First-principles data

S$_{3}$SeZn$_{4}$ (space group P$\bar{4}$3m), Sn substitutional on Se, ordered phase of the alloy by DD-RSH-CAM → distance from the Sn atom to its nearest neighbour, S (charge +4) 2.53 Å, displacement of the Sn atom from the lattice site (charge +4) 1.70 Å, distance from the Sn atom to its nearest neighbour, Zn (charge +1) 2.72 Å, displacement of the Sn atom from the lattice site (charge +1) 0.00 Å, distance from the Sn atom to its nearest neighbour, Zn (charge 0) 2.58 Å, displacement of the Sn atom from the lattice site (charge 0) 0.02 Å
reaction MoO$_{2}$I$_{2}$ + CH$_{3}$CH(CH$_{3}$)OH → MoO$_{2}$(CH$_{3}$CH(CH$_{3}$)O)I + HI in the gas phase by transition-state theory with Eckart tunneling on ωB97M-V//ωB97X-D3(BJ) (remark: this method missed its lab check on rates) → log10 of the reaction probability per collision (100 °C, high-pressure limit) -10.4, log10 of the reaction probability per collision (200 °C, high-pressure limit) -9.5, log10 of the reaction probability per collision (300 °C, high-pressure limit) -9.0, log10 of the reaction probability per collision (400 °C, high-pressure limit) -8.6
Al$_{2}$AsSb (space group P$\bar{4}$m2), C substitutional on Al, chemically ordered alloy, growth conditions giving the lowest formation energy, Δμ(C) = 0 eV, Δμ(Al) = -0.48 eV with respect to elemental C and Al by r2SCAN+rVV10 with HSE06 band edges (remark: not checked against measurements) → formation energy with Fermi level at valence band top (charge +1) 3.77 eV, formation energy with Fermi level at valence band top (charge 0) 4.58 eV, formation energy with Fermi level at valence band top (charge -1) 5.75 eV, formation energy with Fermi level in mid gap 4.44 eV
AlNi (space group Pm$\bar{3}$m), randomly distributed substitutional Ti on Al sites, 6% of Al sites, equivalent to 2.8 per 100 total lattice sites by PBEsol → shortest distance from Ti to the nearest Ti 2.95 Å, shortest distance from Ti to the nearest Al 2.84 Å, shortest distance from Ti to the nearest Ni 2.46 Å, shortest distance from Al to the nearest Al 2.82 Å, shortest distance from Al to the nearest Ni 2.46 Å, shortest distance from Ni to the nearest Ni 2.82 Å